Simulation summary

According to HSE06 on r2SCAN geometries, an O atom (bonded to 4 In; 2.81 Å from the defect) at interstitial H (charge -1; as a hydroxyl; nearest metals In at 2.4 Å, In at 2.4 Å, In at 2.5 Å, In at 2.9 Å and Ga at 3.0 Å) in In-Ga-Zn oxide (amorphous, 4:1:1 metal atomic ratio) (remark: such values missed their lab check; a learned potential made the glass; metals trap two of the electrons, and in HSE06 such forms are almost never as stable as charge +1; includes a lasting rearrangement of the glass) has a C_Q(¹⁷O) of -2.39 MHz.
According to DFT-r2SCAN, an O atom (bonded to 3 In and 1 Zn; 2.75 Å from the defect) at an O vacancy holding one H (charge -1; as H on metal; the missing O was bonded to 2 In and 1 Zn; nearest metals In at 2.0 Å, In at 2.1 Å, Zn at 2.7 Å, Zn at 3.5 Å and In at 3.6 Å) in amorphous InGaZnO4 of low density (5.53 g/cm³) (remark: such values missed their lab check; a learned potential made the glass; it may ionize in a larger cell; metals trap two of the electrons, and in HSE06 such forms are almost never as stable as charge +1) has a C_Q(¹⁷O) of -2.37 MHz and an electric-field-gradient (EFG) asymmetry η of 0.62.
At the DFT-r2SCAN level, an O atom (bonded to 4 In; 3.67 Å from the defect) at an O vacancy (charge 0; the missing O was bonded to 1 In and 2 Ga; nearest metals Ga at 1.6 Å, In at 1.7 Å, Ga at 2.4 Å, Zn at 2.6 Å and In at 3.4 Å) in In-Ga-Zn oxide (amorphous, 3:1:1 metal atomic ratio) (remark: such values missed their lab check; a learned potential made the glass) shows a C_Q(¹⁷O) of -1.66 MHz and an electric-field-gradient (EFG) asymmetry η of 0.87.
According to DFT-r2SCAN, an O atom (bonded to 4 In; 3.21 Å from the defect) at interstitial H (charge +1; as a hydroxyl; nearest metals In at 2.6 Å, In at 2.7 Å, In at 2.8 Å, Ga at 2.9 Å and In at 3.5 Å) in amorphous In-Ga oxide (In:Ga = 3:1) (remark: such values missed their lab check; a learned potential made the glass) has a C_Q(¹⁷O) of -3.06 MHz and an electric-field-gradient (EFG) asymmetry η of 0.35.
According to r2SCAN with semicore states, an O atom (bonded to 1 In, 1 Ga and 2 Zn at 1.94 to 2.18 Å) in In-Ga-Zn oxide (amorphous, 1:1:2 metal atomic ratio) (defect-free, quenched sample 3) (remark: such values missed their lab check; a learned potential made the glass) has a C_Q(¹⁷O) of 0.95 MHz.
At the LAK on r2SCAN geometries level, an O atom (bonded to 3 In; 3.95 Å from the defect) at an O vacancy (charge 0; the missing O was bonded to 3 In and 1 Zn; nearest metals In at 1.8 Å, In at 2.0 Å, Zn at 2.1 Å, In at 2.6 Å and Ga at 3.3 Å) in In-Ga-Zn oxide (amorphous, 2:1:1 metal atomic ratio) (remark: such values missed their lab check; a learned potential made the glass) shows a C_Q(¹⁷O) of 4.16 MHz.
According to DFT-r2SCAN, an O atom (bonded to 2 Ga and 1 Zn; 2.33 Å from the defect) at an O vacancy (charge 0; the missing O was bonded to 3 Ga; nearest metals Ga at 1.4 Å, Ga at 1.6 Å, Ga at 2.3 Å, Zn at 3.2 Å and Ga at 3.3 Å) in Ga-Zn-O in the amorphous phase (Ga:Zn at. ratio 2:1) (remark: such values missed their lab check; a learned potential made the glass) has a C_Q(¹⁷O) of -4.14 MHz and an electric-field-gradient (EFG) asymmetry η of 0.83.
At the HSE06 on r2SCAN geometries level, an O atom (bonded to 4 In; 2.45 Å from the defect) at an O vacancy holding one H (charge +1; as H on metal; the missing O was bonded to 4 In; nearest metals In at 2.0 Å, In at 2.1 Å, In at 2.4 Å, In at 2.4 Å and In at 3.7 Å) in non-crystalline In<sub>2</sub>O<sub>3</sub> (remark: such values missed their lab check; a learned potential made the glass) shows a C_Q(¹⁷O) of -2.18 MHz.
At the LAK on r2SCAN geometries level, an O atom (bonded to 2 Ga and 1 Zn; 2.82 Å from the defect) at interstitial H (charge -1; as H on metal; nearest metals Ga at 1.6 Å, Zn at 2.1 Å, Ga at 2.7 Å, Ga at 3.1 Å and Ga at 3.2 Å) in In-Ga-Zn oxide (amorphous, 1:2:1 metal atomic ratio) (remark: such values missed their lab check; a learned potential made the glass; usually not the lowest form at this charge; includes a lasting rearrangement of the glass) shows a C_Q(¹⁷O) of 4.21 MHz.
At the LAK on r2SCAN geometries level, an O atom (bonded to 2 In and 1 Ga; 3.84 Å from the defect) at interstitial H (charge -1; as a hydroxyl; nearest metals Ga at 2.7 Å, Zn at 2.7 Å, In at 2.9 Å, In at 2.9 Å and In at 3.1 Å) in In-Ga-Zn oxide (amorphous, 2:2:1 metal atomic ratio) (remark: such values missed their lab check; a learned potential made the glass; metals trap two of the electrons, and in HSE06 such forms are almost never as stable as charge +1) shows a C_Q(¹⁷O) of 4.69 MHz.
According to HSE06 on r2SCAN geometries, an O atom (bonded to 1 In and 2 Ga; 2.97 Å from the defect) at an O vacancy holding one H (charge +1; as H on metal; the missing O was bonded to 1 In, 1 Ga and 2 Zn; nearest metals Ga at 1.7 Å, Zn at 2.1 Å, Zn at 2.3 Å, In at 2.8 Å and Ga at 3.5 Å) in In-Ga-Zn oxide (amorphous, 1:3:2 metal atomic ratio) (remark: such values missed their lab check; a learned potential made the glass) has a C_Q(¹⁷O) of 5.60 MHz.
At the HSE06 on r2SCAN geometries level, an O atom (bonded to 2 In and 2 Zn; 2.63 Å from the defect) at interstitial H (charge -1; as H on metal; nearest metals In at 1.8 Å, In at 2.5 Å, In at 2.9 Å, In at 3.2 Å and Zn at 3.3 Å) in amorphous In-Ga-Zn oxide (In:Ga:Zn = 2:1:3) (remark: such values missed their lab check; a learned potential made the glass; usually not the lowest form at this charge; the sign means little, as η is near 1) shows a C_Q(¹⁷O) of 2.52 MHz.